First-principles data

Calculations on the band of the Si-O stretch of O bonded to Hf and Si (mixed with the Hf-O stretch of O bonded to Hf and Si; motion of the slab's own bonds; one mode per cell) at the reacting site before the step O-Hf(C5H5)(NMe2)2* → O-HfH(C5H5)(NMe2)* + MeN=CH2 (earlier: HfCp(NMe2)3 binds at O-H and loses NMe2 as HNMe2) on α-cristobalite SiO2(101) with 4.9 single silanols per nm² (1.6 nm² cell) with rev-vdW-DF2 yield a d_avg of the bonds involved in the stretching mode of 1.611 Å.

Calculations on the band of the antisymmetric Si-Cl stretch of Cl bonded to Si (2 modes per cell) at the reacting site after the step SiCl2(g) + Cl* → SiCl3* (at a surface Ge atom next to Ge) on Cl-covered Si(001)-2×1 (2.4 nm² cell) with DFT (PBEsol) (remark: the product may have lower forms) yield a d_avg of the bonds involved in the stretching mode of 2.037 Å.